Simulation summary

PBEsol gives orthorhombic ZrRuSi in Pnma, no. 62 a formation energy of -0.96 eV per atom.

r2SCAN gives tetragonal CuScS2 in P-4m2, no. 115 a formation energy of -1.35 eV per atom.

HSE06 gives cubic Hf3Sn in Pm-3n, no. 223 a formation energy of -0.23 eV per atom.

WC gives orthorhombic InGaPSb in Pmmm, no. 47 (remark: doubtful: it includes the strain energy of another functional's geometry) a formation energy of 0.20 eV per atom.

r2SCAN+D3(BJ) predicts that 1T-Sc2CCl2 in P-3m1 has a formation energy of -1.88 eV per atom.

PBEsol predicts that orthorhombic GeSi7C2 in Imm2, no. 44 has a formation energy of 0.17 eV per atom.

r2SCAN predicts that hexagonal UAgSi in P6_3/mmc, no. 194 (remark: doubtful) has a formation energy of -0.09 eV per atom.

PET-OMat-S (machine-learned potential) predicts that tetragonal Mn4VFeTi2N2 in I4/mmm, no. 139 has a formation energy of -0.41 eV per atom.

PBEsol+SOC gives tetragonal MgTaOs2 in P4/mmm, no. 123 a formation energy of -0.11 eV per atom.

PBEsol predicts that monoclinic CrWFe10 in Cm, no. 8 has a formation energy of 0.04 eV per atom.

SevenNet-0+D3(BJ) (machine-learned potential) predicts that rhombohedral ScSiSe3 in R-3, no. 148 has a formation energy of -1.10 eV per atom.

SCAN gives orthorhombic AuI in Cmcm, no. 63 (remark: doubtful: it includes the strain energy of another functional's geometry) a formation energy of -0.15 eV per atom. Experimentally, AuI (P42/ncm) has a formation enthalpy of 0.2 kcal/mol (298 K).